Calculated properties

Ni4TiGeO8 (F-43m, cubic) was studied in PBEsol (remark: not the ground state), where its enthalpy of formation equals -1.40 eV per atom.

Within PBE, HfZrO4 (Pc, monoclinic) is found to have an enthalpy of formation of -3.49 eV per atom.